DFT results

HSE gives Zr on the Nb site in Nb3S4 (space group #176) (site fraction 1/12) an electronic DOS in a window of about ±0.4 eV centered on the Fermi energy of 0.210 states/eV per atom.
r²SCAN+rVV10 predicts that MgZr2ScRu2 (space group I4mm) has an electronic DOS in a window of about ±0.4 eV centered on the Fermi energy of 0.568 states/eV per atom.